DFT results

r2SCAN meta-GGA run on Mo3P2 (Pnma) finished: reflectance (450 nm) = 54 %, reflectance (550 nm) = 52 %, reflectance (633 nm) = 53 %, reflectance (650 nm) = 53 %
r2SCAN meta-GGA run on ScB12 (Fm-3m) finished: reflectance (450 nm) = 38 %, reflectance (550 nm) = 34 %, reflectance (633 nm) = 31 %, reflectance (650 nm) = 29 %
r2SCAN meta-GGA run on PtCu5Ga2 (Pbam) finished: reflectance (450 nm) = 55 %, reflectance (550 nm) = 61 %, reflectance (633 nm) = 64 %, reflectance (650 nm) = 66 %
r2SCAN meta-GGA run on Hf3Au2Al4 (C2/m) finished: reflectance (450 nm) = 47 %, reflectance (550 nm) = 49 %, reflectance (633 nm) = 52 %, reflectance (650 nm) = 52 %
r2SCAN meta-GGA run on NaPd6InO8 (Pm-3) finished: reflectance (450 nm) = 36 %, reflectance (550 nm) = 36 %, reflectance (633 nm) = 38 %, reflectance (650 nm) = 39 %
r2SCAN meta-GGA run on BaMo3As3 (P6_3/m) finished: reflectance (450 nm) = 48 %, reflectance (550 nm) = 47 %, reflectance (633 nm) = 43 %, reflectance (650 nm) = 41 %
r2SCAN meta-GGA run on Sc8Si3Te4S (R-3m) finished: reflectance (450 nm) = 38 %, reflectance (550 nm) = 36 %, reflectance (633 nm) = 43 %, reflectance (650 nm) = 44 %
r2SCAN meta-GGA run on YTiNi (P4/nmm) finished: reflectance (450 nm) = 46 %, reflectance (550 nm) = 48 %, reflectance (633 nm) = 48 %, reflectance (650 nm) = 48 %
r2SCAN meta-GGA run on CaHfAs2 (R-3m) finished: reflectance (450 nm) = 29 %, reflectance (550 nm) = 48 %, reflectance (633 nm) = 46 %, reflectance (650 nm) = 46 %
r2SCAN meta-GGA run on LaRh2Ge2 (I4/mmm) finished: reflectance (450 nm) = 48 %, reflectance (550 nm) = 41 %, reflectance (633 nm) = 49 %, reflectance (650 nm) = 49 %
r2SCAN meta-GGA run on BaIrCuAl5 (Imm2) finished: reflectance (450 nm) = 52 %, reflectance (550 nm) = 54 %, reflectance (633 nm) = 61 %, reflectance (650 nm) = 61 %
r2SCAN meta-GGA run on Y3Mg2Ag3 (Immm) finished: reflectance (450 nm) = 49 %, reflectance (550 nm) = 61 %, reflectance (633 nm) = 63 %, reflectance (650 nm) = 63 %
r2SCAN meta-GGA run on Sc2Pd2Zn3 (C2/m) finished: reflectance (450 nm) = 46 %, reflectance (550 nm) = 55 %, reflectance (633 nm) = 59 %, reflectance (650 nm) = 61 %
r2SCAN meta-GGA run on Ag3Au (I4/mmm) finished: reflectance (450 nm) = 78 %, reflectance (550 nm) = 93 %, reflectance (633 nm) = 95 %, reflectance (650 nm) = 95 %
r²SCAN+rVV10 run on Sc6SnBi2Te3 (C2/m) finished: reflectance (450 nm) = 39 %, reflectance (550 nm) = 39 %, reflectance (633 nm) = 40 %, reflectance (650 nm) = 40 %
r2SCAN meta-GGA run on Ce2SbO2 (I4/mmm) finished: reflectance (450 nm) = 26 %, reflectance (550 nm) = 31 %, reflectance (633 nm) = 32 %, reflectance (650 nm) = 31 %
r2SCAN meta-GGA run on Pt9Zn2Sn (P4/mmm) finished: reflectance (450 nm) = 62 %, reflectance (550 nm) = 67 %, reflectance (633 nm) = 63 %, reflectance (650 nm) = 62 %
r2SCAN meta-GGA run on Ca3Mg3In8 (Immm) finished: reflectance (450 nm) = 70 %, reflectance (550 nm) = 68 %, reflectance (633 nm) = 66 %, reflectance (650 nm) = 65 %
r2SCAN meta-GGA run on La4Ir2Cu (C2/m) finished: reflectance (450 nm) = 39 %, reflectance (550 nm) = 45 %, reflectance (633 nm) = 50 %, reflectance (650 nm) = 51 %
r2SCAN meta-GGA run on Pd5HgAs (P4/mmm) finished: reflectance (450 nm) = 56 %, reflectance (550 nm) = 60 %, reflectance (633 nm) = 61 %, reflectance (650 nm) = 60 %
r2SCAN meta-GGA run on HfNb2Au (P4mm) finished: reflectance (450 nm) = 51 %, reflectance (550 nm) = 56 %, reflectance (633 nm) = 60 %, reflectance (650 nm) = 61 %
r2SCAN meta-GGA run on ScHf3Ru4 (Pmmm) finished: reflectance (450 nm) = 44 %, reflectance (550 nm) = 49 %, reflectance (633 nm) = 54 %, reflectance (650 nm) = 54 %
r2SCAN meta-GGA run on Ba2PdSn6 (P-3m1) finished: reflectance (450 nm) = 59 %, reflectance (550 nm) = 59 %, reflectance (633 nm) = 59 %, reflectance (650 nm) = 59 %
r²SCAN+U run on Ca2Fe2O7 (Fd-3m) finished: reflectance (450 nm) = 42 %, reflectance (550 nm) = 38 %, reflectance (633 nm) = 40 %, reflectance (650 nm) = 39 %
r2SCAN meta-GGA run on BaCaMgGa (F-43m) finished: reflectance (450 nm) = 62 %, reflectance (550 nm) = 64 %, reflectance (633 nm) = 59 %, reflectance (650 nm) = 59 %
r²SCAN+rVV10 run on SbTeSe3 (P2_1/m) finished: reflectance (450 nm) = 43 %, reflectance (550 nm) = 41 %, reflectance (633 nm) = 48 %, reflectance (650 nm) = 49 %
r2SCAN meta-GGA run on Mo3PtN (Pm-3m) finished: reflectance (450 nm) = 68 %, reflectance (550 nm) = 57 %, reflectance (633 nm) = 54 %, reflectance (650 nm) = 56 %
r2SCAN meta-GGA run on Sr2InSn (P2_1/m) finished: reflectance (450 nm) = 46 %, reflectance (550 nm) = 46 %, reflectance (633 nm) = 46 %, reflectance (650 nm) = 46 %
r2SCAN meta-GGA run on Sc3AgZn8 (R3m) finished: reflectance (450 nm) = 52 %, reflectance (550 nm) = 57 %, reflectance (633 nm) = 65 %, reflectance (650 nm) = 66 %
r2SCAN meta-GGA run on Pa2H2SeS (P-3m1) finished: reflectance (450 nm) = 23 %, reflectance (550 nm) = 28 %, reflectance (633 nm) = 36 %, reflectance (650 nm) = 40 %
r2SCAN meta-GGA run on TiWTc (Cmcm) finished: reflectance (450 nm) = 57 %, reflectance (550 nm) = 57 %, reflectance (633 nm) = 58 %, reflectance (650 nm) = 57 %
r2SCAN meta-GGA run on YMg3Zn4 (P4/mmm) finished: reflectance (450 nm) = 68 %, reflectance (550 nm) = 69 %, reflectance (633 nm) = 69 %, reflectance (650 nm) = 70 %